{"formula": "Co4 Mn3 Si1", "sg": "I4/mmm, #139", "xc": "DFT (LDA)", "remark": "doubtful: it includes the strain energy of another functional's geometry", "E_f [eV per atom]": -0.1}
{"formula": "F6 Pd1 Tl2", "sg": "Fm3̄m, #225", "xc": "DFT (LDA)", "E_f [eV per atom]": -1.7}